Simulation summary

C at the Σ7 symmetric tilt GB with (321) boundary plane and [-111] rotation axis in fcc Ir, 0.83 nm² per solute atom; DFT-r2SCAN (remark: not checked against measurements); free-surface segregation energy from an interstitial site in bulk Ir (negative if bound) (solute at its most stable site on either fracture surface): -2.61 eV
N at the coincidence interface of Ir(111) with TiN(001), one solute atom per 1.02 nm², matched at 16:11 surface cells, rotated by 4.3°, TiN strained by 3.6% and 0.3%; DFT-r2SCAN (remark: not checked against measurements; an idealized interface, with no sites tried inside the TiN); free-surface segregation energy from an interstitial site in bulk Ir (negative if bound) (solute on the Ir fracture surface): -3.10 eV
B at the Ir/β-Si3N4 coincidence phase boundary, (111) plane of Ir against (0001) plane of β-Si3N4, one solute atom per 1.60 nm², with Si3N4 strained 3.2% and 3.2% to fit a 25:3 surface-cell match at 30° rotation; DFT-r2SCAN (remark: not checked against measurements; an idealized interface, with no sites tried inside the Si3N4; the fracture surfaces are metastable; may not be fully relaxed; includes a transfer of charge that parted faces wouldn't have); free-surface segregation energy from an interstitial site in bulk Ir (negative if bound) (solute on the Si3N4 fracture surface): -1.17 eV